First-principles data

Cr_Ta in Aurivillius-phase SrBi2Ta2O9 [No. 36] was studied in r²SCAN, where its dNN(Cr–O) at q = +1 equals 1.66 Å, its chromium displacement from the lattice site in the +1 charge state equals 0.19 Å, its dNN(Cr–O) at q = -2 equals 1.96 Å and its chromium displacement from the lattice site in the -2 charge state equals 0.08 Å.